DFT results

LaScNi2Si2 [P-3m1], (11-20) surface, 4.1 Å film; DFT (r2SCAN); surface energy 1.51 J/m²
Hf5MoRu4 [P4/mmm], (101) surface, 6.3 Å film; vdW-DF-C09 (remark: doubtful: it includes the strain energy of another functional's geometry); surface energy 3.28 J/m²
monoclinic Ca2Fe2Ge2N (010) surface [C2/m, no. 12], 3.9 Å film; DFT (PBEsol); surface energy 1.51 J/m²
hexagonal Ag3Sn (0001) surface [P63/mmc, no. 194], 4.7 Å film; PET-MAD-S 1.6 (machine-learned potential); surface energy 0.68 J/m²